Sn$_{2}$Cd$_{6}$Se$_{6}$TeS (Imm2)
functional: r²SCAN
heat of formation: -0.55 eV per atom

RaSr$_{2}$PdO$_{5}$ (Immm), -0.8% uniaxial strain parallel to [010]
functional: PET-MAD-S 1.6 (machine-learned potential)
atomic volume: 15.5 Å3/atom